Simulation summary

Formula  Space group  Case  Method  Remark  Surface energy γ [J m-2]
L12 TiPt3  Pm-3m  (311) surface, 5.9 Å film  r²SCAN  -  2.30
Co2Pd2Ni5  C2/m  (100) surface, 15.4 Å film  MACE-MPA-0 (machine-learned potential)  -  2.68
Sr2PdO4  #55  (010) slab, 9.8 Å thick  MACE-MPA-0+D3(BJ) (machine-learned potential)  -  1.70
Cs2Te3  #36  (110) slab, 13.7 Å thick  PBEsol  -  0.17
FeCo6Ni2  Immm  (001) surface, 10.5 Å film  r²SCAN  -  2.49
Mg3Y3PtSi2  #189  (10-10) slab, 18.6 Å thick  PET-OMat-S (machine-learned potential)  -  1.20
Mg2HgZn2Se5  I-4m2  (100) surface, 6.2 Å film  PBEsol+D3  doubtful: it includes the strain energy of another functional's geometry  0.67
In2AlAs3  #186  (10-10) slab, 3.6 Å thick  r²SCAN  -  0.47
CoNi2Al2  #139  (001) slab, 14.4 Å thick  MACE-MPA-0 (machine-learned potential)  -  2.92
YRhZn  #189  (10-10) slab, 6.1 Å thick  r²SCAN  -  1.49
Ga3Al2P4Sb  #44  (010) slab, 7.9 Å thick  PET-MAD-S 1.6 (machine-learned potential)  -  0.80
CaHgBr2  R-3m  (11-20) surface, 6.2 Å film  PBEsol  -  0.25